First-principles data

Compound  Space group  Functional  Result
RbSn$_2$VF$_8$  P$\bar{1}$  r2SCAN+U+rVV10 shifted to the HSE06 gap  n$_∞$ 1.67; ε$_{inf}$ 2.78; refractive index at 589 nm 1.70; long-wavelength refractive-index anisotropy 0.061; birefringence (λ = 589 nm) 0.070; Abbe number 33
Tl$_2$PbMnBr$_6$  R$\bar{3}$  r2SCAN+U+rVV10 shifted to the HSE06 gap  n$_∞$ 2.13; ε$_{inf}$ 4.54; refractive index at 589 nm 2.23; long-wavelength refractive-index anisotropy 0.076; birefringence (λ = 589 nm) 0.088; Abbe number 16
Y$_3$ScO$_4$Br$_4$  Amm2  r2SCAN+rVV10 shifted to the HSE06 gap  n$_∞$ 1.99; ε$_{inf}$ 3.97; refractive index at 589 nm 2.03; long-wavelength refractive-index anisotropy 0.109; birefringence (λ = 589 nm) 0.118; Abbe number 35
C$_{15}$H$_{13}$NO$_5$S  P$\bar{1}$  r2SCAN+rVV10 shifted to the HSE06 gap  n$_∞$ 1.88; ε$_{inf}$ 3.52; refractive index at 589 nm 2.00; long-wavelength refractive-index anisotropy 0.395; birefringence (λ = 589 nm) 0.547; photon energy at which the direct absorption coefficient reaches 1 μm⁻¹ 2.49 eV
NiTc$_2$O$_8$  C2/m  r2SCAN+U+rVV10 shifted to the HSE06 gap  n$_∞$ 2.11; ε$_{inf}$ 4.43; refractive index at 589 nm 2.19; long-wavelength refractive-index anisotropy 0.225; birefringence (λ = 589 nm) 0.252; Abbe number 18
AlTiVO$_6$  P4$_2$nm  r2SCAN shifted to the HSE06 gap  n$_∞$ 2.56; ε$_{inf}$ 6.56; refractive index at 589 nm 2.80; long-wavelength refractive-index anisotropy 0.158; birefringence (λ = 589 nm) 0.173; photon energy at which the direct absorption coefficient reaches 1 μm⁻¹ 2.76 eV
monoclinic Cu$_2$SiS$_3$  Cc  r2SCAN shifted to the HSE06 gap  n$_∞$ 2.67; ε$_{inf}$ 7.15; refractive index at 589 nm 2.90; long-wavelength refractive-index anisotropy 0.040; birefringence (λ = 589 nm) 0.113; photon energy at which the direct absorption coefficient reaches 1 μm⁻¹ 2.58 eV
BiSb$_7$Te$_{12}$  C2/m  r2SCAN+rVV10 shifted to the HSE06 gap  n$_∞$ 5.99; ε$_{inf}$ 35.9; refractive index at 589 nm 5.96; long-wavelength refractive-index anisotropy 0.520; birefringence (λ = 589 nm) 2.117; photon energy at which the direct absorption coefficient reaches 1 μm⁻¹ 0.66 eV
NdCuMgSe3  P21/m  r2SCAN shifted to the HSE06 gap  n$_∞$ 2.72; ε$_{inf}$ 7.39; refractive index at 589 nm 3.00; long-wavelength refractive-index anisotropy 0.167; birefringence (λ = 589 nm) 0.210; photon energy at which the direct absorption coefficient reaches 1 μm⁻¹ 1.97 eV
BaAu$_2$SiTe$_4$  I222  r2SCAN+rVV10 shifted to the HSE06 gap  n$_∞$ 3.00; ε$_{inf}$ 9.01; refractive index at 589 nm 3.53; long-wavelength refractive-index anisotropy 0.336; birefringence (λ = 589 nm) 0.644; photon energy at which the direct absorption coefficient reaches 1 μm⁻¹ 1.72 eV
Na2BaPuBr8  P2/m  r2SCAN+rVV10 shifted to the HSE06 gap  n$_∞$ 1.88; ε$_{inf}$ 3.52; refractive index at 589 nm 1.98; long-wavelength refractive-index anisotropy 0.049; birefringence (λ = 589 nm) 0.168; photon energy at which the direct absorption coefficient reaches 1 μm⁻¹ 1.37 eV
C8H5FeNO2S  P21/m  r2SCAN+rVV10 shifted to the HSE06 gap  n$_∞$ 1.83; ε$_{inf}$ 3.35; refractive index at 589 nm 1.87; long-wavelength refractive-index anisotropy 0.144; birefringence (λ = 589 nm) 0.170; Abbe number 28